DFT results

Te in P3121, #152, [0001], [1-100] shear strain component = +4.5% by DFT (LDA) (remark: doubtful: it relaxed to a cell whose proportions differ from the given one's by over 8%) -> energy relative to the unstrained cell 10.76 meV/atom, shear stress 2.401 GPa
SrMgAl4 in P6/mmm, -1% uniaxial strain along [11-20] by vdW-DF-cx (remark: doubtful: the k-mesh, or the interpolation on it, may be too coarse) -> energy relative to the unstrained cell -0.306 meV/atom, uniaxial stress, positive in tension 0.274 GPa
As2CdMgP2Sn2 in P1, #1, under uniaxial strain of +3% in the [100] direction, other dimensions fixed by DFT-PBEsol -> energy relative to the unstrained cell 5.732 meV/atom, uniaxial stress, positive in tension 2.307 GPa
Cd4SSe2Te in R3m, #160, under biaxial strain of -1% in the (10-10) plane by DFT-PBEsol -> energy relative to the unstrained cell 1.228 meV/atom, mean in-plane stress, positive in tension -0.698 GPa
CMgN2 in R-3m, #166, under biaxial strain of -2% in the (0001) plane by WC -> energy relative to the unstrained cell 5.283 meV/atom, mean in-plane stress, positive in tension -3.764 GPa
zinc-blende InSb in F-43m, +1% uniaxial strain along [110] by LAK -> energy relative to the unstrained cell 0.523 meV/atom, uniaxial stress, positive in tension 0.550 GPa
alpha-PbO2-type GeO2 in Pbcn, +1.5% biaxial strain in the (001) plane by DFT-r2SCAN -> energy relative to the unstrained cell 5.844 meV/atom, mean in-plane stress, positive in tension 6.641 GPa
O1-NiO2, [11-20], [0001] shear strain component = +3% by r2SCAN+D3(BJ) -> energy relative to the unstrained cell 0.285 meV/atom, shear stress 0.310 GPa